{"formula": "V2W", "sg": "P63/mmc", "case": "(10-10) surface, 4.2 Å film", "xc": "r2SCAN+SOC", "γ_surf [J/m²]": 3.23}
{"formula": "Al3B2As5", "sg": "Imm2", "case": "(100) surface, 7.4 Å film", "xc": "DFT-LDA", "remark": "doubtful: it includes the strain energy of another functional's geometry", "γ_surf [J/m²]": 0.89}
{"formula": "rhombohedral AuMg4Zn3 (10-10) surface", "sg": "R-3m", "case": "5.3 Å thick layer", "xc": "r2SCAN meta-GGA", "γ_surf [J/m²]": 0.80}
{"formula": "hexagonal Ga2Gd (11-20) surface", "sg": "P6/mmm", "case": "8.4 Å thick layer", "xc": "HSE12s", "remark": "doubtful: it includes the strain energy of another functional's geometry", "γ_surf [J/m²]": 1.37}
{"formula": "HfZrCTe", "sg": "P-3m1", "case": "(11-20) surface, 5.2 Å film", "xc": "rev-vdW-DF2", "remark": "doubtful: it includes the strain energy of another functional's geometry", "γ_surf [J/m²]": 1.84}
{"formula": "tetragonal NpOSe (100) surface", "sg": "P4/nmm", "case": "3.8 Å thick layer", "xc": "GGA-PBEsol", "γ_surf [J/m²]": 0.59}
{"formula": "tetragonal GeMo4Si2V (101) surface", "sg": "I4/mcm", "case": "4.3 Å thick layer", "xc": "GGA-PBEsol", "γ_surf [J/m²]": 2.27}
{"formula": "W2Al5", "sg": "P4/mbm", "case": "(100) surface, 4.6 Å film", "xc": "EAM (force field)", "γ_surf [J/m²]": 1.30}
{"formula": "rhombohedral AlBa2Pt2 (11-20) surface", "sg": "R-3m", "case": "6.5 Å thick layer", "xc": "r2SCAN meta-GGA", "γ_surf [J/m²]": 0.62}
{"formula": "monoclinic Ag2CaF8Zn (010) surface", "sg": "C2/m", "case": "6.9 Å thick layer", "xc": "r2SCAN+D3(BJ)", "γ_surf [J/m²]": 0.54}
{"formula": "tetragonal Au5Ta (110) surface", "sg": "P4/mmm", "case": "4.1 Å thick layer", "xc": "PET-OMAD-S (machine-learned potential)", "γ_surf [J/m²]": 1.48}
{"formula": "cubic In2La6N (111) surface", "sg": "Fm-3m", "case": "17.5 Å thick layer", "xc": "r2SCAN+SOC", "γ_surf [J/m²]": 0.80}
{"formula": "tetragonal TiW4 (110) surface", "sg": "I4/m", "case": "14.9 Å thick layer", "xc": "r2SCAN+rVV10", "γ_surf [J/m²]": 4.37}
{"formula": "tetragonal Hf2MgNi2 (100) surface", "sg": "P4/mbm", "case": "10.8 Å thick layer", "xc": "HSE06 hybrid DFT", "remark": "doubtful: it includes the strain energy of another functional's geometry", "γ_surf [J/m²]": 2.01}
{"formula": "trigonal Cl6InRbSn (11-20) surface", "sg": "P312", "case": "7.0 Å thick layer", "xc": "PET-OMAD-S (machine-learned potential)", "γ_surf [J/m²]": 0.07}
{"formula": "Sc3Pd2Ni", "sg": "P-3m1", "case": "(10-10) surface, 7.9 Å film", "xc": "GGA-PBEsol", "γ_surf [J/m²]": 1.55}
{"formula": "tetragonal MgPd3Sc2 (101) surface", "sg": "P4/mmm", "case": "9.3 Å thick layer", "xc": "r2SCAN meta-GGA", "γ_surf [J/m²]": 1.65}
{"formula": "cubic PbPd2Sc (110) surface", "sg": "Fm-3m", "case": "4.7 Å thick layer", "xc": "GGA-PBEsol", "γ_surf [J/m²]": 1.04}
{"formula": "rhombohedral BaGa2Ni (11-20) surface", "sg": "R-3m", "case": "10.4 Å thick layer", "xc": "SevenNet-0 (machine-learned potential)", "γ_surf [J/m²]": 0.66}
{"formula": "Mg2Au2Ag3", "sg": "C2/m", "case": "(100) surface, 8.8 Å film", "xc": "GGA-PBEsol", "γ_surf [J/m²]": 1.21}
{"formula": "tetragonal In3Sr4Zn (110) surface", "sg": "P4/mmm", "case": "8.3 Å thick layer", "xc": "GGA-PBEsol", "γ_surf [J/m²]": 0.60}
{"formula": "hexagonal AuPt2Y3Zn3 (10-10) surface", "sg": "P-62m", "case": "12.6 Å thick layer", "xc": "r2SCAN+SOC", "remark": "doubtful: it includes the strain energy of another functional's geometry", "γ_surf [J/m²]": 1.60}
{"formula": "orthorhombic GeMgSr (100) surface", "sg": "Pnma", "case": "15.5 Å thick layer", "xc": "DFT-LDA", "remark": "doubtful: it includes the strain energy of another functional's geometry", "γ_surf [J/m²]": 1.14}
{"formula": "tetragonal HfNb2Si2Zr (100) surface", "sg": "I4mm", "case": "5.7 Å thick layer", "xc": "PET-OMAD-S (machine-learned potential)", "γ_surf [J/m²]": 2.36}
{"formula": "trigonal O6Ta2V (11-20) surface", "sg": "P-31m", "case": "5.2 Å thick layer", "xc": "HSE06 hybrid DFT", "remark": "doubtful: it includes the strain energy of another functional's geometry", "γ_surf [J/m²]": 1.38}
{"formula": "tetragonal F2RuY2 (100) surface", "sg": "I4/mmm", "case": "7.0 Å thick layer", "xc": "vdW-DF-C09", "remark": "doubtful: it includes the strain energy of another functional's geometry", "γ_surf [J/m²]": 1.54}
{"formula": "hexagonal Al3Co2PdZr3 (10-10) surface", "sg": "P-62m", "case": "18.0 Å thick layer", "xc": "DFT-LDA", "remark": "doubtful: it includes the strain energy of another functional's geometry", "γ_surf [J/m²]": 2.37}
{"formula": "hexagonal GeLaNi (11-20) surface", "sg": "P6_3/mmc", "case": "4.1 Å thick layer", "xc": "r2SCAN meta-GGA", "γ_surf [J/m²]": 1.31}
{"formula": "hexagonal Al3Ca3Ge2Zn (10-10) surface", "sg": "P-62m", "case": "6.0 Å thick layer", "xc": "GGA-PBEsol", "γ_surf [J/m²]": 1.11}
{"formula": "orthorhombic GePd3 (010) surface", "sg": "Pnma", "case": "7.8 Å thick layer", "xc": "HISS", "remark": "doubtful: it includes the strain energy of another functional's geometry", "γ_surf [J/m²]": 1.50}
{"formula": "hexagonal CSY2 (11-20) surface", "sg": "P6_3/mmc", "case": "3.7 Å thick layer", "xc": "DFT-LDA", "remark": "doubtful: it includes the strain energy of another functional's geometry", "γ_surf [J/m²]": 1.32}
{"formula": "tetragonal CuO6Ru2 (100) surface", "sg": "P4_2/mnm", "case": "9.0 Å thick layer", "xc": "HSE06 hybrid DFT", "remark": "doubtful: it includes the strain energy of another functional's geometry", "γ_surf [J/m²]": 0.92}